Calculated properties

According to r²SCAN+rVV10, a free-standing (100) film of 8 cation layers cut from tetragonal (P42/nmc) Hf0.5Zr0.5O2 (indexed on a 3.6 × 3.6 × 5.2 Å cell, Hf and Zr in alternate planes, 1×2 cell, bare) (remark: not checked against measurements; it may have no barrier to the lower form; only metastable) has an average bond length of 2-fold coordinated O at the surface with the higher vacuum level of 2.07 Å, an average Bader charge of O bonded to 2 cations at the surface with the higher vacuum level of -1.26 e, an average bond length of 3-fold coordinated O at the surface with the higher vacuum level of 2.16 Å and an average Bader charge of O bonded to 3 cations at the surface with the higher vacuum level of -1.31 e.

At the r²SCAN+rVV10 level, free-standing Al₂O₃(001) (θ parent phase, C2/m, thickness of 4 cation layers) (clean slab, indexed to a 11.8 × 2.9 × 5.6 Å bulk cell) (remark: not checked against measurements; it may have no barrier to the lower form; only metastable) shows an average bond length of 2-fold coordinated O at the surface with the higher vacuum level of 1.67 Å, an average Bader charge of O bonded to 2 cations at the surface with the higher vacuum level of -1.61 e, an average bond length of 3-fold coordinated O at the surface with the higher vacuum level of 1.86 Å, an average Bader charge of O bonded to 3 cations at the surface with the higher vacuum level of -1.66 e, an average bond length of 4-fold coordinated O at the surface with the higher vacuum level of 1.98 Å and an average Bader charge of O bonded to 4 cations at the surface with the higher vacuum level of -1.68 e.